* amorphous In-Ga-Zn oxide (In:Ga:Zn = 2:3:1), O atom (bonded to 2 In, 1 Ga and 1 Zn; 3.17 Å from the defect) at an O vacancy with one H 4.2 Å away (charge -1; as H on metal; the missing O was bonded to 2 In and 2 Ga; the metals nearest to the vacant site are In at 1.6 Å, Zn at 1.8 Å, Ga at 1.9 Å, Ga at 3.1 Å and Ga at 3.6 Å): r²SCAN (remark: not checked against measurements; a learned potential made the glass; it may ionize in a larger cell; metals trap two of the electrons, and in HSE06 such forms are almost never as stable as charge +1; without the cell's charged background, about 0.2 eV higher per unit of positive charge; with the core hole its sign may differ) initial-state contribution to the O 1s binding energy shift from the average over O atoms in the defect-free film -0.59 eV, initial-state O 1s core-level binding energy shift relative to the same atom in the defect-free structure -0.05 eV
* amorphous ternary oxide containing gallium and zinc in a mole ratio of 1 to 5, O atom (bonded to 4 Zn; 2.89 Å from the defect) at an O vacancy holding two H (charge 0; as two H on metals; the missing O was bonded to 2 Ga and 1 Zn; nearest metals Ga at 1.8 Å, Zn at 2.0 Å, Ga at 2.8 Å, Zn at 3.2 Å and Zn at 3.3 Å): r²SCAN (remark: not checked against measurements; a learned potential made the glass; includes a lasting rearrangement of the glass; with the core hole its sign may differ) initial-state contribution to the O 1s binding energy shift from the average over O atoms in the defect-free film -0.46 eV, initial-state O 1s core-level binding energy shift relative to the same atom in the defect-free structure -0.22 eV
* a-In–Ga–Zn–O with cation ratio In:Ga:Zn = 1:2:1, O atom (neighbours Ga at 1.82 Å (which has 4 O), Ga at 1.86 Å (4 O), In at 2.18 Å (5 O)), defect-free, melt-quenched sample 5: r²SCAN (remark: not checked against measurements; a learned potential made the glass) initial-state contribution to the O 1s binding energy shift from the average over O atoms in the defect-free film 0.48 eV
* a-In–Ga–Zn–O with cation ratio In:Ga:Zn = 2:1:3, O atom (bonded to 1 In and 3 Zn; 2.91 Å from the defect) at an O vacancy holding one H (charge +1; as H on metal; the missing O was bonded to 3 In and 1 Zn; nearest metals In at 2.0 Å, Zn at 2.3 Å, In at 2.4 Å, In at 2.5 Å and Zn at 2.8 Å): r²SCAN (remark: not checked against measurements; a learned potential made the glass; without the cell's charged background, about 0.2 eV higher per unit of positive charge; with the core hole its sign may differ) initial-state contribution to the O 1s binding energy shift from the average over O atoms in the defect-free film -0.26 eV, initial-state O 1s core-level binding energy shift relative to the same atom in the defect-free structure 0.25 eV
* amorphous ternary oxide containing indium and zinc in a mole ratio of 1 to 3, O atom (bonded to 1 In and 3 Zn; 3.39 Å from the defect) at interstitial H (charge -1; as a hydroxyl; nearest metals Zn at 2.4 Å, Zn at 2.4 Å, Zn at 2.7 Å, Zn at 2.8 Å and Zn at 2.9 Å): r²SCAN (remark: not checked against measurements; a learned potential made the glass; it may ionize in a larger cell; metals trap two of the electrons, and in HSE06 such forms are almost never as stable as charge +1; includes a lasting rearrangement of the glass; without the cell's charged background, about 0.2 eV higher per unit of positive charge; with the core hole its sign may differ) initial-state contribution to the O 1s binding energy shift from the average over O atoms in the defect-free film -0.34 eV, initial-state O 1s core-level binding energy shift relative to the same atom in the defect-free structure -0.07 eV
* amorphous ternary oxide containing gallium and zinc in a mole ratio of 5 to 1, O atom (bonded to 3 Ga; 3.38 Å from the defect) at an O vacancy with one H 2.2 Å away (charge -1; as H on metal; the missing O was bonded to 2 Ga and 1 Zn; the metals nearest to the vacant site are Ga at 1.6 Å, Ga at 1.7 Å, Zn at 2.4 Å, Ga at 3.0 Å and Ga at 3.1 Å): r²SCAN (remark: not checked against measurements; a learned potential made the glass; metals trap two of the electrons; without the cell's charged background, about 0.2 eV higher per unit of positive charge; with the core hole its sign may differ) initial-state contribution to the O 1s binding energy shift from the average over O atoms in the defect-free film 0.24 eV, initial-state O 1s core-level binding energy shift relative to the same atom in the defect-free structure 0.03 eV
* amorphous Ga2O3, O atom (bonded to 3 Ga; 2.91 Å from the defect) at an O vacancy holding two H (charge +2; as one H on metal and a hydroxyl; the missing O was bonded to 3 Ga; nearest metals Ga at 1.7 Å, Ga at 2.1 Å, Ga at 2.9 Å, Ga at 3.3 Å and Ga at 3.4 Å): r²SCAN (remark: not checked against measurements; a learned potential made the glass; without the cell's charged background, about 0.2 eV higher per unit of positive charge; with the core hole its sign may differ) initial-state contribution to the O 1s binding energy shift from the average over O atoms in the defect-free film 0.37 eV, initial-state O 1s core-level binding energy shift relative to the same atom in the defect-free structure 0.18 eV
* amorphous ternary oxide containing indium and gallium in a mole ratio of 1 to 5, O atom (bonded to 3 Ga; 2.92 Å from the defect) at an O vacancy holding one H (charge +1; as H on metal; the missing O was bonded to 1 In and 2 Ga; nearest metals Ga at 1.6 Å, In at 2.3 Å, Ga at 2.7 Å, Ga at 2.9 Å and Ga at 3.2 Å): r²SCAN (remark: not checked against measurements; a learned potential made the glass; includes a lasting rearrangement of the glass; without the cell's charged background, about 0.2 eV higher per unit of positive charge; with the core hole its sign may differ) initial-state contribution to the O 1s binding energy shift from the average over O atoms in the defect-free film 0.66 eV, initial-state O 1s core-level binding energy shift relative to the same atom in the defect-free structure 0.61 eV
* amorphous ternary oxide containing indium and zinc in a mole ratio of 1 to 5, O atom (bonded to 4 Zn; 2.96 Å from the defect) at interstitial H (charge -1; as a hydroxyl; nearest metals Zn at 2.4 Å, Zn at 2.4 Å, Zn at 2.5 Å, Zn at 2.6 Å and Zn at 2.6 Å): r²SCAN (remark: not checked against measurements; a learned potential made the glass; it may ionize in a larger cell; metals trap two of the electrons, and in HSE06 such forms are almost never as stable as charge +1; includes a lasting rearrangement of the glass; without the cell's charged background, about 0.2 eV higher per unit of positive charge; with the core hole its sign may differ) initial-state contribution to the O 1s binding energy shift from the average over O atoms in the defect-free film 0.40 eV, initial-state O 1s core-level binding energy shift relative to the same atom in the defect-free structure 0.16 eV
* amorphous InGaZnO$_{4}$, O atom (bonded to 2 Ga and 1 Zn; 3.03 Å from the defect) at an O vacancy with one H 2.2 Å away (charge -1; as H on metal; the missing O was bonded to 1 In, 1 Ga and 1 Zn; the metals nearest to the vacant site are In at 1.6 Å, Ga at 1.7 Å, Zn at 2.5 Å, Zn at 2.7 Å and Ga at 3.7 Å): r²SCAN (remark: not checked against measurements; a learned potential made the glass; metals trap two of the electrons, and in HSE06 such forms are almost never as stable as charge +1; without the cell's charged background, about 0.2 eV higher per unit of positive charge; with the core hole its sign may differ) initial-state contribution to the O 1s binding energy shift from the average over O atoms in the defect-free film -0.09 eV, initial-state O 1s core-level binding energy shift relative to the same atom in the defect-free structure -0.08 eV
* amorphous ternary oxide containing gallium and zinc in a mole ratio of 1 to 2, O atom (bonded to 1 Ga and 3 Zn; 2.89 Å from the defect) at an O vacancy holding two H (charge +2; as one H on metal and a hydroxyl; the missing O was bonded to 1 Ga and 3 Zn; nearest metals Ga at 1.7 Å, Zn at 2.1 Å, Zn at 2.3 Å, Zn at 2.9 Å and Ga at 3.4 Å): r²SCAN (remark: not checked against measurements; a learned potential made the glass; without the cell's charged background, about 0.2 eV higher per unit of positive charge; with the core hole its sign may differ) initial-state contribution to the O 1s binding energy shift from the average over O atoms in the defect-free film 0.85 eV, initial-state O 1s core-level binding energy shift relative to the same atom in the defect-free structure 0.10 eV
* a-In–Ga–Zn–O with cation ratio In:Ga:Zn = 1:3:6, O atom (bonded to 1 Ga and 3 Zn; 3.84 Å from the defect) at an O vacancy with one H 4.2 Å away (charge -1; as H on metal; the missing O was bonded to 1 Ga and 3 Zn; the metals nearest to the vacant site are Zn at 1.4 Å, Zn at 1.4 Å, Zn at 1.6 Å, Zn at 3.4 Å and Zn at 3.4 Å): r²SCAN (remark: not checked against measurements; a learned potential made the glass; metals trap two of the electrons, and in HSE06 such forms are almost never as stable as charge +1; without the cell's charged background, about 0.2 eV higher per unit of positive charge; with the core hole its sign may differ) initial-state contribution to the O 1s binding energy shift from the average over O atoms in the defect-free film 0.17 eV, initial-state O 1s core-level binding energy shift relative to the same atom in the defect-free structure 0.04 eV
* amorphous In-Ga-Zn oxide (In:Ga:Zn = 5:1:3), O atom (bonded to 2 In, 1 Ga and 1 Zn; 2.28 Å from the defect) at interstitial H (charge -1; as a hydroxyl; nearest metals Zn at 2.5 Å, Zn at 2.8 Å, In at 2.8 Å, In at 2.8 Å and Zn at 2.8 Å): r²SCAN (remark: not checked against measurements; a learned potential made the glass; it may ionize in a larger cell; metals trap two of the electrons, and in HSE06 such forms are almost never as stable as charge +1; includes a lasting rearrangement of the glass; without the cell's charged background, about 0.2 eV higher per unit of positive charge; with the core hole its sign may differ) initial-state contribution to the O 1s binding energy shift from the average over O atoms in the defect-free film -0.03 eV, initial-state O 1s core-level binding energy shift relative to the same atom in the defect-free structure -0.11 eV
* a-In–Ga–Zn–O with cation ratio In:Ga:Zn = 1:4:1, O atom (bonded to 1 In and 2 Ga; 3.43 Å from the defect) at interstitial H (charge -1; as a hydroxyl; nearest metals Ga at 2.5 Å, Ga at 2.6 Å, In at 2.8 Å, Ga at 2.8 Å and Ga at 3.6 Å): r²SCAN (remark: not checked against measurements; a learned potential made the glass; metals trap two of the electrons, and in HSE06 such forms are almost never as stable as charge +1; without the cell's charged background, about 0.2 eV higher per unit of positive charge; with the core hole its sign may differ) initial-state contribution to the O 1s binding energy shift from the average over O atoms in the defect-free film -0.19 eV, initial-state O 1s core-level binding energy shift relative to the same atom in the defect-free structure -0.14 eV
* amorphous In-Ga oxide (In:Ga = 2:1), O atom (bonded to 2 In and 1 Ga; 1.52 Å from the defect) at an O vacancy holding two H (charge +2; as one H on metal and a hydroxyl; the missing O was bonded to 1 In and 2 Ga; nearest metals Ga at 1.8 Å, Ga at 2.0 Å, In at 2.6 Å, In at 3.3 Å and In at 3.3 Å): r²SCAN (remark: not checked against measurements; a learned potential made the glass; includes a lasting rearrangement of the glass; without the cell's charged background, about 0.2 eV higher per unit of positive charge; with the core hole its sign may differ) initial-state contribution to the O 1s binding energy shift from the average over O atoms in the defect-free film 0.41 eV, initial-state O 1s core-level binding energy shift relative to the same atom in the defect-free structure 0.47 eV
* amorphous In-Zn oxide (In:Zn = 2:1), O atom (bonded to 2 In and 2 Zn; 3.55 Å from the defect) at an O vacancy holding two H (charge +2; as one H on metal and a hydroxyl; the missing O was bonded to 3 In and 1 Zn; nearest metals In at 2.1 Å, In at 2.1 Å, In at 2.6 Å, Zn at 2.9 Å and In at 3.2 Å): r²SCAN (remark: not checked against measurements; a learned potential made the glass; without the cell's charged background, about 0.2 eV higher per unit of positive charge; with the core hole its sign may differ) initial-state contribution to the O 1s binding energy shift from the average over O atoms in the defect-free film -0.08 eV, initial-state O 1s core-level binding energy shift relative to the same atom in the defect-free structure 0.16 eV